DFT results

We ran AM05 on TiSiO4 (Cmmm) and found that its volume per atom is 9.2 Å³ per atom.
We ran r2SCAN+D3(BJ)-ATM on ordered Sr₂Zn₀.₅Cd₀.₅Si₂OS₆ (No. 81) (uniaxially strained by +2% along [100]) and found that its hole effective mass (harmonic mean over directions) is 1.321 m0, its E_strain is 1.871 meV atom⁻¹ and its σ_uniaxial (tensile > 0) is 1.331 GPa.
When Nb3Sb2 (R-3m) is calculated with r²SCAN, the volume per atom is 21.4 Å³ per atom.
We ran PET-OMat-S (machine-learned potential) on Li₃La₃Sb₄ (No. 220) and found that its isotropic aggregate V_P is 3.820 km s⁻¹, its transverse sound velocity v_t of the polycrystalline aggregate is 2.259 km s⁻¹ and its Debye temperature from elastic wave velocities is 253.9 K.
We ran LDA on ordered Cd₀.₇₅Zn₀.₂₅S₀.₂₅Te₀.₇₅ (No. 160) (remark: doubtful: the gap is so narrow that the bands may be crossed or inverted) and found that its calculated smallest direct gap is 0.079 eV.
We ran PET-OMat-S (machine-learned potential) on AlW₂Nb (No. 123) (ordered P4/mmm structure with 67% unlike-atom pairs) and found that its ΔE relative to the I4/mmm configuration is -78.47 meV atom⁻¹.
When ordered W₀.₅Mo₀.₅PSb (No. 8) ((001) biaxial strain, ε = +2.4%) is calculated with MACE-MPA-0 (machine-learned potential), the volume per atom is 18.2 Å³ per atom.
We ran GGA-PBEsol on La₂S₂HF (No. 187) and found that its hole effective mass (harmonic mean over directions) is 1.037 m0, its G_H is 51.74 GPa, its Hill Young's modulus E_H is 130.5 GPa, its elastic constant C11 is 183.3 GPa and its elastic constant C12 is 78.10 GPa.
We ran r2SCAN+SOC on Pt₆V₂B (No. 225) and found that its calculated energy band gap is 0.00 eV.
We ran HSE06+D3(BJ) on InSbSe3 (P3m1) and found that its effective mass of electrons is 0.16 m0.
We ran SevenNet-0 (machine-learned potential) on SrReF6 (R-3m) (remark: without LO-TO splitting) and found that its highest-frequency Γ mode without LO–TO splitting is 614 cm⁻¹.
When CuNa₅N₂ (No. 139) is calculated with r²SCAN, the electronic DOS in a window of about ±0.2 eV centered on the Fermi energy is 0.379 states/eV per atom.